Crystal; Symmetry; System; Functional; Density of states within about 0.2 eV of the Fermi level [states/eV per atom]
Hf3Zr2C5; I4/mmm; (110) surface, 9.3 Å film; r2SCAN meta-GGA; 0.138
rhombohedral ordered W0.625Mo0.375 (10-10) surface; R32; 10.2 Å slab; HSE06 hybrid DFT; 0.605